1. reaction of adsorbed Ta(CH3O)5(NH2) with adsorbed H to form adsorbed Ta(CH3O)4(NH2) and CH3OH on the N-terminated (10-11) surface of ε-TaN: harmonic transition-state theory on r2SCAN+rVV10//rev-vdW-DF2 (remark: the same calculation in rev-vdW-DF2 missed its lab check on barriers; a bond is so stretched that an adsorbate may be little more than its pieces) base-10 logarithm of the per-site reverse rate constant in s⁻¹ at 300 °C and unit coverages -6.9
2. 2H-WS2 (P63/mmc) with Sb on 1% of the S sites (3.7×10²⁰ cm⁻³), bulk layered crystal, periodic array of neutral dopants, at the undoped r2SCAN+rVV10 lattice, no spin-orbit coupling: TASK on r2SCAN+rVV10 geometries (remark: not checked against measurements) distance of EF below the VB edge 0.258 eV, Fermi level position below the conduction band minimum 1.585 eV
3. the reaction ScCp3(g) + 1/2 Si2Cl6(g) + 3 H2(g) → ScSi(s) + 3 CpH(g) + 3 HCl(g): ωB97M-V with measured sublimation enthalpies and rev-vdW-DF2's formation energy of the solid (remark: this method missed its lab check) 298 K reaction enthalpy 3.78 eV
4. gas-phase oxidative addition of PH3 to RhCl3 to form RhH(PH2)Cl3: r2SCAN-D4//ωB97X-D3(BJ) (remark: the same calculation in ωB97M-V missed its lab check on activation energies; the saddle lies below the product; a ground state's spin is unsure; spin-contaminated; a lower saddle may exist) enthalpy of activation at 298 K (singlet pathway, from separated reactants) -60.5 kJ/mol
5. NbN (niobium nitride) in P-6m2, vacancy-assisted tin migration, substitutional on the Nb site, paired with V_Nb: DFT-r2SCAN net Bader charge of the Sn atom in the transition state 1.35 e, magnetic moment of Sn at the transition state 0.08 μB, saddle-point relaxation volume 2.4 Å3, d_min(Sn-N) at the TS 2.27 angstrom, d_min(Sn-Nb) at the TS 2.85 angstrom
6. single Ag atom adsorbed on the bare (-111) surface of monoclinic ZrO2: HSE06//r2SCAN+rVV10 (remark: the same calculation in r2SCAN+rVV10 missed its lab check on barriers) lowest hopping diffusion barrier 0.187 eV
7. gas-phase reaction Ru(dmpd)2 + SiH(NH2)3 → RuH(dmpd) + Si(NH2)3(CH(C(CH2)(CH3))2), second reactant: a molecular model of a hydride on nitride; surface modeled: silicon nitride; dmpd: 2,4-dimethylpentadienyl: ωB97M-V//ωB97X-D3(BJ) (remark: another of the model's groups binds in the highest saddle, which may lie too low) Eckart tunneling correction factor for the highest transition state at 100 °C 1, Eckart tunneling correction factor for the highest transition state at 200 °C 1, Eckart tunneling correction factor for the highest transition state at 300 °C 1, Eckart tunneling correction factor for the highest transition state at 400 °C 1
8. amorphous Si2N2O with surface concentrations [NH2] = 1.7 nm⁻², [OH] = 3.4 nm⁻² and [NH] = 3.4 nm⁻², etch step (*N)(*O)2Si(OH) + H2O(g) → (*O)2Si(OH)2 + *NH (H2O breaking the Si-N back bond), reacting Si initially has nearest neighbors O at 1.62, 1.63 and 1.63 Å and N at 1.71 Å and loses its bond to the one at 1.71 Å, 1.18 nm² cell: transition-state theory on r2SCAN+rVV10 (remark: this method missed its lab check on barriers; a higher saddle may lie on the way; its edge-sharing tetrahedra may be unusually reactive; one patch of a glass that a learned potential made; one site of one small amorphous model; the surface is metastable, as it has a lower form) log10 of the elementary-step rate per free surface site in s⁻¹ from the gas at p = 1 Torr and T = 250 °C -5.6, log10 of the elementary-step rate per free surface site in s⁻¹ from the gas at p = 1 Torr and T = 600 °C -2.5, log10 of the rate constant in s⁻¹ for passage from the adsorbed state through the TS at 25 °C -15.2, log10 of the rate constant in s⁻¹ for passage from the adsorbed state through the TS at 250 °C -3.1, log10 of the rate constant in s⁻¹ for passage from the adsorbed state through the TS at 600 °C 3.4